{"compound": "CoNiCuSn2 intermetallic", "space_group": "P3m1, #156", "system": "ε_biax = -2% in the (11-20) plane", "method": "CHGNet 0.3.0 (machine-learned potential)", "total energy per atom referenced to zero strain [meV/atom]": 4.730, "average in-plane stress (tensile positive) [GPa]": -2.478}